According to SevenNet-l3i5 (machine-learned potential), TaNbZn6 (space group P4/mmm) (remark: without LO-TO splitting) has a maximum zone-center phonon frequency (no LO-TO splitting) of 224 cm^-1. At the PBEsol+DMFT level, Y2TiMoCSi2 (space group Cm) (33% unlike-species pairs, Cm ordering) shows a calculated E_gap of 0.00 eV. At the DFT (PBEsol) level, CaMgYTaO6 (space group F-43m) shows a hole effective mass (harmonic mean over directions) of 1.115 mₑ. According to r2SCAN meta-GGA, YWN3 (space group C2/c) (under 2.5 GPa) has a calculated E_gap of 2.77 eV. According to HSE06 hybrid DFT, NbZn2Co (space group P4/mmm) has a formation energy of 0.21 eV atom⁻¹. According to r2SCAN meta-GGA, Hf2W7 (space group P-3m1) has an a-axis lattice constant of 4.563 Å, a length of lattice vector c of 8.366 Å, a density ρ of 18.09 g/cm^3, an average nearest-neighbor distance of 2.725 Å, a shortest Hf–neighbor distance in the first coordination shell of 2.785 Å and a longest center-to-vertex distance in the Hf coordination polyhedron of 3.220 Å. At the HSE06 hybrid DFT level, Ag7Cd (space group Fm-3m) (remark: doubtful) shows a transverse sound velocity v_t of the polycrystalline aggregate of 1.090 km s⁻¹ and a θ_D from elastic constants of 140.7 K. According to BEEF-vdW, Au5Ni4 (space group C2/m) (ISPIN = 1) (remark: doubtful) has an average DOS within approximately ±0.4 eV of the Fermi level of 1.570 states/eV per atom. According to SevenNet-0 (machine-learned potential), Hf3Ru4Zn (space group R-3m) (+3% (0001) biaxial strain) has an elastic strain energy of 16.87 meV per atom and an average in-plane normal stress (+ tensile, − compressive) of 5.870 GPa. At the DFT-LDA level, Rb3NbO4 (space group I-42m) shows a bulk modulus B_0 of 40 GPa. According to r2SCAN meta-GGA, CaPbTi2O6 (space group P4mm) has a formation energy of -2.97 eV atom⁻¹. According to evGW@r2SCAN, SiSn (space group P-3m1) (-1% uniaxial strain along [11-20]) (remark: doubtful) has a calculated E_gap of 0.69 eV. According to r2SCAN-L, HfZr2PdNi3Sb4 (space group Pm) (-0.8% (001) biaxial strain) has a calculated E_gap of 0.00 eV. At the r2SCAN meta-GGA level, Pb2Ge3C (space group Cm) (at 2 GPa) shows a cell volume per atom of 23.3 Å³/atom. According to PET-OMAD-S (machine-learned potential), Sc4CSeS2 (space group Cccm) has a cell volume per atom of 16.7 Å³/atom. According to SCAN, FeRhPt4 (space group Amm2) has an average DOS within approximately ±0.2 eV of the Fermi level of 0.965 states/eV per atom, a spin polarization near the Fermi level of -3.94 % and a maximum atom-resolved spin moment of 3.486 μB.